{"compound": "hydrogen interstitial (H_i) in amorphous Sn-Zn oxide with Sn:Zn = 1:2", "system": "154-atom sample no. 4", "method": "HISS", "remark": "a learned potential made the glass; not checked against measurements", "position of the (+1/-1) defect level below the bottom of the conduction band (energetically most favourable site for each charge, hydride centres only at -1) [eV]": -0.54, "defect level +1/-1 below EC (positive = below the CBM), with each charge state at its minimum-energy site [eV]": -0.26}
{"compound": "substitutional F on the O site in amorphous In-Zn-O (In:Zn = 1:2)", "system": "at an O site originally bonded to Zn at 1.96 Å, Zn at 2.03 Å, In at 2.06 Å, In at 2.46 Å", "method": "HSE06 (relaxed in HSE06)", "remark": "a learned potential made the glass; not checked against measurements; one site in one model; one of its charges may have a lower form", "transition level ε(+/-) measured down from the CBM [eV]": -0.88}
{"compound": "amorphous indium gallium zinc oxide (In:Ga:Zn = 1:1:2 in atomic ratio) with interstitial oxygen", "system": "at a site where it rests at charge 0 as a peroxide ion, with O bonded to Ga at 1.89 Å, Ga at 1.97 Å, and O bonded to Zn at 2.10 Å, In at 2.14 Å", "method": "DD-PBE0", "remark": "a learned potential made the glass; not checked against measurements, and a related check on crystals missed; one site in one model; includes a lasting rearrangement of the glass", "transition level ε(0/2-) measured down from the CBM [eV]": 1.67}
{"compound": "hafnium on the boron site in freestanding monolayer h-BN", "method": "r²SCAN+rVV10+SOC", "remark": "depends on the cell's size; the electrons may not be bound; the conduction band edge is a weakly bound state; such values missed their lab check", "transition level ε(0/-) measured down from the CBM [eV]": -0.08}
{"compound": "substitutional N on the O site in amorphous Ga-Zn-O (Ga:Zn = 5:1)", "system": "mean over sites", "method": "r²SCAN", "remark": "a learned potential made the glass; not checked against measurements, and a related check on crystals missed; a single hole may be bound too weakly", "transition level ε(+/0) measured down from the CBM [eV]": 1.46, "transition level ε(0/-) measured down from the CBM [eV]": 1.17, "transition level ε(+/0) measured from the VBM [eV]": 0.76, "transition level ε(0/-) measured from the VBM [eV]": 1.05}